Computed values

r2SCAN+rVV10 gives the chromium iodide CrI2 (#71) a net magnetization of 0.00 μB per atom.

r2SCAN gives the hafnium iridium boride HfIr3B2 (#191) a net magnetization of 0.00 μB per atom.

r2SCAN gives the lithium iron oxide Li4Fe6O11 (#4) a net magnetization of 0.00 μB per atom.

PBE gives Mn3GeN (Cmcm) a net magnetization of 0.45 μB per atom. In experiments on Mn3GeN (T4 tetragonal, I4/mcm), the saturation moment per atom is 0.158 μB (approximate, extrapolated to 0 K and infinite field).